With HSE, we obtain for TlO(NO₃) (Aem2) a calculated min. direct gap of 1.47 eV and a calculated band gap with SOC of 1.37 eV. Calculations on erbium arsenide (Fm3̄m) with r²SCAN (remark: 4f moments left out) yield a net magnetic moment μ of 0.00 μ_B/atom. With r2SCAN+rVV10, we obtain for NaSbSe₂ (R3̄m) a net magnetic moment μ of 0.00 μ_B/atom. With r2SCAN+rVV10, we obtain for Mg₈MoSn₇Sb₁₆ (P4̄) a volume per atom of 34.0 Å³/atom. Calculations on Ag₂₃InBAs₇S₃₂ (Cm) with r2SCANh yield a calculated electronic band gap of 1.25 eV. Calculations on Th₅N₆ (C2/m) with r²SCAN yield a net magnetic moment μ of 0.00 μ_B/atom. Calculations on Sr₃GeO₅ (Pa3̄) with r2SCAN+rVV10 yield a net magnetic moment μ of 0.00 μ_B/atom. With r²SCAN, we obtain for a (011̄4) slab of KIrSeS (P3̄m1) an E_surf of 0.60 J m-2. With HSE, we obtain for Na₈Mg₂In₄SnGeTeSe₄S₁₁ (P1) a calculated min. direct gap of 2.53 eV and a calculated band gap with SOC of 2.48 eV. Calculations on PbCl2-type barium chloride with r²SCAN yield a B_0 of 33 GPa. In experiments on it, the bulk modulus is 47.2 GPa. Calculations on Mo₅ReSi₂ (P4mm) with GGA-PBEsol yield a B_0 of 270 GPa. With r²SCAN, we obtain for an interstitial hydrogen atom in Zn₁₇Hf₁₈N₃₆ (P3m1) a binding energy (BE) of one additional H atom of 2.27 eV, a partial atomic volume of a single added H atom of 0.4 Å3 and a ΔM_tot of the cell on adding one H atom of 0.00 Bohr magnetons. Calculations on RbRhTe₂ (R3̄m) with r²SCAN yield a calculated electronic band gap of 0.79 eV. Calculations on LuCoC (P42/mmc) with r²SCAN yield a modulus of elasticity in shear of 73 GPa and an elastic modulus (E) of 187 GPa. With r2SCAN+rVV10, we obtain for double perovskite cesium sodium bismuth chloride a calculated density of 3.78 g/cc, an energy relative to competing phases of -12 meV/atom and a cohesion energy of 3.25 eV/atom. Calculations on BiCu₂SbSe₄ (Pmn2₁) with r2SCAN+D4 yield a modulus of elasticity in shear of 23 GPa and an elastic modulus (E) of 59 GPa. Calculations on a neutral chlorine-site vacancy in BeZr₆Cl₁₂ (R3̄) (Cl-rich) with r2SCAN+rVV10 yield an E_form of 4.70 eV. With HSE, we obtain for Li₃Cu(SO₄)₂·2H₂O (P1) a calculated electronic band gap of 4.63 eV. With r2SCAN+U, we obtain for MgFeO₂ (P2₁/c) a maximum local moment m_max of 3.38 Bohr magnetons, a spontaneous magnetization of 0.00 T and an energetic preference for ferromagnetism over the lowest-lying alternative ordering of -44 meV per magnetic atom. Calculations on Ca₆SnO₈ (P6₃/mmc) with HSE yield an E_form of -2.74 eV/atom. With r2SCAN+U+rVV10, we obtain for FeGaO3 (R-3) a modulus of elasticity in shear of 98 GPa and an elastic modulus (E) of 258 GPa. With HSE, we obtain for Ba₂BiInS₅ (Pnma) a calculated electronic band gap of 2.95 eV. As measured, Ba2BiInS5 (Cmc21) has an optical gap of 1.55 eV (powder, 298 K, diffuse reflectance). With r²SCAN, we obtain for a (101) slab of Lu₂GeO₅ (C2/c) an E_surf of 1.22 J m-2. With r²SCAN, we obtain for Y₃AlN (Pm3̄m) an E_form of -1.06 eV/atom.